Simulation summary

silver nitrite (Imm2, no. 44), ε_[100] = -1.2%, uniaxial by r2SCAN+D4 → electron effective mass m* 1.66 m_e
magnesium oxide (Fm-3m, no. 225), uniaxial ε_[111] = +3%, ε⊥ = 0 by DFT (PBE) → electron effective mass m* 0.33 m_e
4H-silicon carbide (P63mc, no. 186) by PBE+D3(BJ) → electron effective mass m* 0.36 m_e; vs expt.: electron mass 0.36 m_e (4H, 300 K)
PbTi2SnO6 (P4/mmm, no. 123), at a pressure of 1.5 GPa by TPSS (remark: doubtful) → electron effective mass m* 0.66 m_e
lanthanum hafnate (Cmc21, no. 36) by DFT (PBEsol) → electron effective mass m* 1.16 m_e
cubic ZrO2 (Fm-3m) by DFT (PBE) → electron effective mass m* 0.81 m_e
CdPbO2 (P4mm) by rev-vdW-DF2 (remark: doubtful) → electron effective mass m* 0.69 m_e
Ge3Si3N8 (Imm2), +2% biaxial strain in the (001) plane by DFT (PBE) → electron effective mass m* 0.39 m_e
PbZnSSe (P3m1) by WC → electron effective mass m* 0.74 m_e
ZrSiC2 (R3m, no. 160) by DFT (PBEsol) → electron effective mass m* 0.49 m_e
ordered Sc0.8Al0.1In0.1N (P4/m, no. 83) by DFT (PBEsol) (remark: doubtful) → electron effective mass m* 0.36 m_e
cesium lead iodide (Pm-3m, no. 221), at the lattice parameters of CsPbBr3 by vdW-DF-cx → electron effective mass m* 0.08 m_e